DFT results

At the N12 level, Mg3Cd3Hg9P2Te13 (Cm) (close pair) (remark: doubtful: it includes the strain energy of another functional's geometry) shows an interaction energy of the pair (negative for attraction) of -0.129 eV.